Computed values

HSE06-D3(BJ)//r2SCAN+rVV10 gives the reaction Al* + 3 F* + 3 CH4(g) → Al vacancy + Al(CH3)3(g) + 3 HF(g) at a top Al atom (originally bonded to 2 O and 2 F) on amorphous Al2O3 (7.2 F nm⁻²) (surface area of 1.11 nm² per cell) (remark: r2SCAN+rVV10 missed its lab check on which materials etch; one patch of a glass that a learned potential made; the surface is metastable, as it has a lower form) an energy change of the overall reaction per etched atom of 8.79 eV. RPBE on r2SCAN geometries gives tantalum impurity atoms dissolved in ZrN (zirconium nitride) in No. 225 (rich limits from the elemental reference phases or the onset of spontaneous vacancy formation, neglecting secondary compound phases) (remark: not checked against measurements) an activation energy for interstitial diffusion at equilibrium under Zr-rich conditions, referenced to the most stable site of 10.20 eV and an activation energy for interstitial diffusion at equilibrium under N-rich conditions, referenced to the most stable site of 12.17 eV. r2SCAN + a Boltzmann size-effect model gives NbPd2 in Immm ((010) top surface, current in that plane and perpendicular to [100], single crystal with fully diffuse surfaces) (remark: not checked against measurements; its bulk resistivity comes from a calculation that missed its lab check) an electrical resistivity at T = 295 K for a square cross-section interconnect line with 5 nm width of 51.7 micro-ohm cm, an electrical resistivity at T = 295 K for a square cross-section interconnect line with 10 nm width of 36.1 micro-ohm cm and an electrical resistivity at T = 295 K for a square cross-section interconnect line with 20 nm width of 28.1 micro-ohm cm. B2GP-PLYP-D3(BJ)//ωB97X-D3(BJ) predicts that the gas-phase dissociative electron attachment e⁻ + ZrMe2 → ZrMe⁻ + CH3 (remark: not checked against measurements; a ground state's spin is unsure; spin-contaminated) has a thermochemical threshold at 0 K of 2.37 eV. scalar-relativistic Hartree-Fock gives a single gas-phase pair of neutral V and Cu atoms (lowest state found, E(AB) − E(A) − E(B)) (remark: not checked against measurements) a two-body interaction energy at 0.5 Å separation of 1131.7 eV, a two-body interaction energy at 0.6 Å separation of 584.7 eV, a two-body interaction energy at 0.7 Å separation of 326.5 eV, a two-body interaction energy at 0.8 Å separation of 194.9 eV, a two-body interaction energy at 0.9 Å separation of 121.2 eV and a two-body interaction energy at 1 Å separation of 76.80 eV. PBE0-D3(BJ)/SMD//B3LYP-D4 with no outer waters gives the aqueous conversion of [WO(C6H4O2)(OH)2(H2O)] (distorted octahedral, singlet, ligand bound by 2 phenolic O) to [WO(C6H4O2)(OH)2] (square pyramidal, singlet, ligand bound by 2 phenolic O) (balanced by liquid water; ligand, in any protonation state: catecholate) (remark: not checked against measurements) a standard Gibbs energy change at 25 °C of 10.1 kJ/mol. DD-PBE0 predicts that a-In-Ga-Zn-O with an In:Ga:Zn atomic ratio of 2:1:1 (remark: a learned potential made the glass) has a high-frequency relative permittivity (ε∞) of 3.75. HSE06 on r2SCAN geometries gives an O atom (bonded to 1 In and 3 Zn; 3.31 Å from the defect) at an O vacancy holding one H (charge +1; as H on metal; the missing O was bonded to 4 Zn; nearest metals Zn at 2.0 Å, Zn at 2.0 Å, Zn at 2.0 Å, Zn at 3.0 Å and Zn at 3.4 Å) in amorphous indium gallium zinc oxide with an atomic ratio of In:Ga:Zn = 1:1:4 (remark: such values missed their lab check; a learned potential made the glass) a ¹⁷O QCC (C_Q) of -1.66 MHz. PBE0-D3(BJ)//ωB97X-D3(BJ) gives the reaction MnF2(g) + e⁻ → MnF⁺(g) + F(g) + 2e⁻ (remark: not checked against measurements) a thermochemical threshold at 0 K of 13.47 eV. HSE06 + Boltzmann transport with a constant mean free path predicts that CaRu2Ge2 in I4/mmm (r2SCAN structure) (remark: the same calculation in r2SCAN missed its lab check; so anisotropic that a polycrystal's value can lie far from the mean) has an apparent carrier conc. n_Hall at 295 K (from magnitude of avg. RH) of 0.668 ×10²² cm⁻³ and a μ_Hall/ℓ (T = 295 K, MFP ℓ in nm) of 3.31 cm2/V·s. rev-vdW-DF2 gives SiH3Br adsorbed on the W(110) surface (remark: this method missed its lab check on binding energies; some starts fell apart, so it may be short-lived) a harmonic-oscillator adsorption free energy at 10 Pa, 200 °C of -1.57 eV, a harmonic-oscillator adsorption free energy at 10 Pa, 300 °C of -1.31 eV and a harmonic-oscillator adsorption free energy at 10 Pa, 400 °C of -1.06 eV. transition-state theory on r2SCAN+rVV10 gives the reaction [C4H9O3P]H* + HfCl4 → [C4H9O3P]HfCl3* + HCl at a full inhibitor layer of butylphosphonic acid (bound by BuPO3H2 + OH* → PC4H10O3* + H2O; 4.7 per nm²), less one molecule per cell, on amorphous Ta2O5 surface with an OH density of 4.7 nm⁻² (1.27 nm² slab cell, gas phase at 10 Pa) (remark: not checked against measurements; from a constrained structure, not a true saddle; one patch of a glass that a learned potential made; the products lie above the transition state; the reference layer relaxed to a lower form; the slab has a lower form; with estimated vibrations) an Arrhenius activation energy at 250 °C, relative to the adsorbed state of 0.57 eV, a log₁₀ of the Arrhenius prefactor for the surface reaction starting from the adsorbed state, in s⁻¹, at 250 °C of 13.1, a log k (base 10, k in s⁻¹) for the surface reaction from the adsorbed state at 250 °C of 7.6 and a log10 of the reaction probability at 250 °C of 0.0. harmonic transition-state theory on r2SCAN+rVV10//rev-vdW-DF2 gives the reaction HCOOH* → COOH* + H* on Ru(0001) precovered with 1.3 PhEt per nm² (1.59 nm² cell, PhEt: ethylbenzene) (remark: the same calculation in rev-vdW-DF2 missed its lab check on clean surfaces' barriers; any barrier to entering the layer is left out) a common logarithm of the reaction probability per surface collision from the gas phase at 300 °C, layer blocking not included of 0.0. RPBE predicts that Mg2Cu in No. 70 (a < b < c axis setting) has an a of 5.341 Å, a cell length b of 9.1484 Å and a c lattice constant of 18.5497 Å. Measurements on it find a = 9.07 Å (oF48, on the paper's own axes). DFT-HSE06 predicts that one Bi adatom on unsupported pentagonal single-layer PdSe2 (remark: such sites, shapes and spins missed their lab check) has a vertical height of Bi above the outermost atomic layer of the monolayer, charge state 0 of 1.19 Å, a QB(Bi) at q = 0 of 0.74 e, a total spin magnetisation (q = -1) of 0.0 Bohr magnetons, a nearest-neighbor distance of the Bi atom (to Se) in the -1 charge state of 2.65 Å, a vertical height of Bi above the outermost atomic layer of the monolayer, charge state -1 of 1.26 Å and a QB(Bi) at q = -1 of 0.82 e. ωB97M-V without VV10//ωB97X-D3(BJ) predicts that gaseous Ru(iPrCp) (name: (isopropylcyclopentadienyl)ruthenium) has a dipole moment of 1.48 D. LAK on r2SCAN geometries predicts that an O atom (bonded to 3 Ga; 3.45 Å from the defect) at interstitial H (charge -1; as a hydroxyl; nearest metals Ga at 2.5 Å, Ga at 2.5 Å, Ga at 2.7 Å, Ga at 3.0 Å and Ga at 3.1 Å) in amorphous oxide of In and Ga in the atomic ratio 1:5 (remark: such values missed their lab check; a learned potential made the glass; metals trap two of the electrons, and in HSE06 such forms are almost never as stable as charge +1; includes a lasting rearrangement of the glass) has a ¹⁷O QCC (C_Q) of 3.97 MHz. r2SCAN-D4//PBE0-D3(BJ) gives the gas-phase reaction Zr(NMe2)3(O2CH) → ZrH(NMe2)3 + CO2 (remark: not checked against measurements; the saddle lies below the separated products) a single-step enthalpy barrier at 298 K of 172.9 kJ/mol. r2SCAN+rVV10 gives a Pca2_1 HfO2 (101) slab in vacuum (8 cation layers) (polar axis along c, 4 H2O adsorbed on each surface and 1 H⁺ transferred from the positive to the negative surface per 36 Å² cell) (remark: not checked against measurements) a mean bond length of oxygen with 3 cation neighbours on the negatively polarised face of 2.12 Å, a mean Bader charge on O atoms coordinated to 3 cations on the negatively poled surface of -1.32 e, an average cation–OH bond length for 1-fold coordinated OH on the negative polar surface of 2.18 Å, an average net Bader charge of 1-fold cation-coordinated OH at the negative polar surface of -0.69 e, a mean bond distance to the cations for 2-coordinate OH on the negatively polarised face of 2.19 Å and a mean net charge from Bader analysis of OH with 2 cation neighbours on the polarisation's negative face of -0.70 e. ωB97X-D3(BJ) predicts that gaseous AlFI2 (name: fluorodiiodoaluminium) has a R_Al–F of 1.643 Å, a center-to-ligand Al-I separation of 2.419 Å, a θ(F–Al–I) of 119 ° and a bond angle ∠(I–Al–I) of 123 °. HSE06 on r2SCAN geometries predicts that an O atom (bonded to 1 In and 3 Zn at 1.94 to 2.26 Å) in amorphous In-Zn oxide (In:Zn = 1:2) (defect-free, quenched sample 1) (remark: such values missed their lab check; a learned potential made the glass) has a ¹⁷O QCC (C_Q) of 3.26 MHz. PBE0-D3(BJ)//ωB97X-D3(BJ) gives the reaction IrH2F2(g) + e⁻ → IrH2F⁺(g) + F(g) + 2e⁻ (remark: not checked against measurements) a thermochemical threshold at 0 K of 13.56 eV. DFT-r2SCAN gives Re at the Ga position in beta-gallium oxide in No. 12 (lowest-energy structure taken separately for each charge) (remark: the supercell may bias an open shell's anisotropy; not checked against measurements) a rate of change of the formation energy with equibiaxial tensile strain in (001), charge +1, Fermi level at the top of the valence band of -78 meV/% and a slope of defect formation energy vs. tensile strain, uniaxial stress along [100], charge +1, Fermi level at the valence band edge of -6 meV/%. transition-state theory on rev-vdW-DF2//r2SCAN+rVV10 gives dicarbonyl(methylcyclopentadienyl)(nitrosyl)molybdenum adsorbed on amorphous TiO2 with 4.1 OH per nm² (1.46 nm² cell) (remark: not checked against measurements; one patch of a glass that a learned potential made) an Ea(molecular desorption, 250 °C) in the Arrhenius rate law of 0.69 eV, a decadic logarithm of the molecular desorption rate constant in s⁻¹ at 150 °C of 9.9, a decadic logarithm of the molecular desorption rate constant in s⁻¹ at 250 °C of 11.5 and a decadic logarithm of the molecular desorption rate constant in s⁻¹ at 350 °C of 12.6. rev-vdW-DF2 gives the reaction CH3Cl* → CH3* + Cl* on Si-terminated MnP-type RhSi(011) (axes b < a < c) (remark: not checked against measurements) a reaction energy for separately adsorbed reactants and products of -1.94 eV. DFT-r2SCAN gives polar orthorhombic ZrO2 with Ce substituting for 3.12% of the cations (zero external stress, one Zr31CeO64 SQS supercell, one domain, index 1 for the long axis and 3 for the polar axis, pointing along P relative to fluorite) (remark: not checked against measurements) a piezoelectric constant e33 of -1.54 C/m2, a piezoelectric constant e31 of -1.93 C/m2, a piezoelectric constant e32 of -1.91 C/m2, a piezoelectric constant e15 of -0.29 C/m2 and a piezoelectric constant e24 of 0.73 C/m2. HSE06 + Boltzmann transport with a constant relaxation time gives Zr3O in No. 167 (r2SCAN lattice parameters and atomic positions) (remark: the same calculation in r2SCAN missed its lab check on Hall coefficients for a constant mean free path; a component's sign depends on the scattering that is assumed; so anisotropic that a polycrystal's value can lie far from the mean) an ordinary low-field Hall coefficient RH for B ∥ a at 295 K (negative for electrons) of -9.36 ×10⁻¹⁰ m³/C, a low-field ordinary Hall coefficient RH at 295 K for B ∥ c of -15.9 ×10⁻¹⁰ m³/C and an ordinary Hall coefficient R0 in the weak-field limit at 295 K, averaged over directions (negative for electron-like carriers) of -11.5 ×10⁻¹⁰ m³/C. r2SCAN with HSE06 band edges predicts that B at the O position in α-quartz silica in No. 154 (optimal growth conditions for doping, B at -0.12 eV and O at -4.53 eV on a chemical-potential scale where the pure elements are 0) (remark: an unsure finite-size correction; not checked against measurements) has an E_f(q = +3, EF = E_VBM) of -4.28 eV, an E_f(q = +2, EF = E_VBM) of -1.12 eV and an E_f(q = -3, EF = E_VBM) of 23.87 eV. r2SCAN with semicore states gives an O atom (bonded to 1 In, 1 Ga and 2 Zn at 1.92 to 2.23 Å) in amorphous indium gallium zinc oxide with an atomic ratio of In:Ga:Zn = 2:1:3 (quenched, defect-free, sample ID 1) (remark: such values missed their lab check; a learned potential made the glass; the sign means little, as η is near 1) a ¹⁷O QCC (C_Q) of 1.96 MHz. ωB97X-D3(BJ) predicts that the complex formed between Al(CH3)3 and Si(OCH3)(OSiH3)3 in the gas phase before they react to yield Al(CH3O)(CH3)2 and Si(CH3)(OSiH3)3 (singlet; second reactant: a molecular model of a methoxy group; surface modeled: silica) has an Al-C bond length (bond that breaks during the reaction) of 1.98 Å, a bond order (Mayer) of the Al–C bond broken on going from reactants to products of 1.01, a Si-O bond length (bond that breaks during the reaction) of 1.67 Å, a bond order (Mayer) of the Si–O bond broken on going from reactants to products of 0.99, an Al-O internuclear distance for the bond formed in going from reactants to products of 2.01 Å and a Mayer bond index of the Al-O bond that the reaction creates of 0.38. scalar-relativistic r2SCAN gives a single gas-phase pair of neutral P and Ca atoms (lowest state identified, negative values mean the calcium end is negative) a dipole moment at a separation of 1 Å of 3.04 D, a dipole moment at a separation of 1.1 Å of 1.78 D, a dipole moment at a separation of 1.2 Å of 1.88 D, a dipole moment at a separation of 1.3 Å of 1.74 D, a dipole moment at a separation of 1.4 Å of 1.18 D and a dipole moment at a separation of 1.5 Å of 0.70 D. RPBE on rescaled r2SCAN geometries gives the Si-F complex (substitutional Si and off-center substitutional F on two Al sites) in Al (aluminum) in No. 225 (separated by 2.59 Å, their lattice sites by 2.82 Å, no host atom adjacent to both, 2 Al around F, 108-site supercell) (remark: the same calculation in r2SCAN missed its lab check on indium's pairs in Cu and Ag; takes r2SCAN's k-mesh correction, which is too large for this functional; may include binding to the vacancy beside F) a binding energy Eb (positive values indicate an attractive interaction) of -0.046 eV.